formula, system, method, remark, nuclear quadrupole coupling constant (NQCC) of gallium-69 [MHz], N↑ − N↓ in the atom's Voronoi cell [electrons]
alpha-GaN, "Sc–Cd complex (Sc_Ga–Cd_Ga), charge 0, spin 1/2, about Cs symmetry, nucleus: Ga with 4 N at 1.94 to 1.95 Å, 4.37 Å from the atom with the most spin, mean of 2 alike", r2SCAN on HSE06 geometries, -, 2.48, 0.000
monoclinic Ga2O3, "Zn–Mg complex (Zn_Ga–Mg_Ga), charge 0, spin 1, on the Ga site with 4 O at a mean 1.84 Å and the Ga site with 6 O at a mean 2.00 Å, about C1 symmetry, nucleus: Ga with 4 O at 1.81 to 1.90 Å, 4.81 Å from the atom with the most spin", DD-PBE0 on HSE06 geometries, the ground state is unsure, 30.3, -0.006